With r²SCAN, we obtain for a nearest-neighbor Re_W–N_Se pair in 2H-tungsten diselenide (2H polytype, at the measured lattice, charge 0) (remark: such values missed their lab check, which had only other elements) a W 4f ΔBE (initial state, defective minus perfect crystal, 2-atom average at 2.4 Å from the defect center) of 0.14 eV, a Se 3d EB(defective) − EB(pristine) in the initial-state picture for an atom 2.5 Å from the defect centre of 0.15 eV, a Se 3d ΔBE (initial state, defective minus perfect crystal, 2-atom average at 2.7 Å from the defect center) of 0.17 eV, a Se 3d ΔBE (initial state, defective minus perfect crystal, 2-atom average at 3.3 Å from the defect center) of 0.25 eV, a W 4f ΔBE (initial state, defective minus perfect crystal, 2-atom average at 3.5 Å from the defect center) of 0.12 eV and a Se 3d ΔBE (initial state, defective minus perfect crystal, 2-atom average at 3.5 Å from the defect center) of -0.08 eV.